First-principles data

When ordered Mg0.4Cd0.6S (C2/m, no. 12) is calculated with r²SCAN+rVV10, the crystallographic density Dx is 4.75 g/cm3, the decomposition energy (negative if stable) is 43 meV atom⁻¹ and the cohesive energy is 3.41 eV per atom. When Mn2VTe5 (P-1, no. 2) is calculated with r²SCAN+rVV10, the average volume per atom is 27 Å³/atom.